Calculated properties

Calculations on an O vacancy whose neighbors include 2 N in place of 2 O, near the interface of a-SiO₂ on a-InGaZnO₄ (z = 1.3 Å into amorphous InGaZnO₄, with z = 0 at interface 1) with HSE (remark: one site in one model; one charge is only metastable; the glass itself may hold the carrier; this method missed its lab check) yield a Fermi level above the amorphous InGaZnO₄ VBM at which charge states 0 and -2 have equal formation energy of 3.46 eV and a Fermi level above the amorphous InGaZnO₄ VBM at which charge states -1 and -2 have equal formation energy of 3.08 eV.
With TASK, we obtain for V_O + H near the interface of a-Al₂O₃ on a-InGaZnO₄ (z = 1.6 Å into amorphous InGaZnO₄, with z = 0 at interface 2) (remark: one site in one model; the glass itself may hold the carrier; the passivant doesn't stay bonded at the defect; includes a wider rearrangement of the stack; an unsure charge correction; its depth differs with its charge; the same calculation in HSE06 missed its lab check) a Fermi level above the amorphous InGaZnO₄ VBM at which charge states +3 and +1 have equal formation energy of 1.93 eV.